DFT results

Formula	Symmetry	Method	Remark	Ratio of bulk modulus to shear modulus	P-wave velocity V_P [km/s]	Transverse wave speed c_T [km/s]	Average sound speed v_avg [km/s]	Debye temp. [K]	Glass limit of κ_lat [W/mK]
CuSb2	Pnnm	r2SCAN	metallic, and in good metals electrons carry most of the heat	3.08	3.81	1.81	2.04	213	0.51
La2CuS4	P21/c	r2SCAN	-	2.13	4.59	2.47	2.75	292	0.67
BaTa(PO4)2	C2/m	r2SCAN	-	2.08	4.75	2.57	2.86	349	0.92
CuPdAsS2	Cmc21	r2SCAN	metallic, and in good metals electrons carry most of the heat	2.60	5.18	2.61	2.93	335	0.86
Sr4Ir2In3	C2/m	r2SCAN	metallic, and in good metals electrons carry most of the heat	1.90	3.15	1.75	1.95	188	0.39
VFe3Ni4	I4/mmm	r2SCAN	metallic, and in good metals electrons carry most of the heat	1.98	6.21	3.41	3.80	505	1.4
YPd5S	P4/mmm	r2SCAN	metallic, and in good metals electrons carry most of the heat	3.58	4.52	2.04	2.30	269	0.74
AuGeP	C2	r2SCAN	-	1.90	4.30	2.39	2.66	292	0.69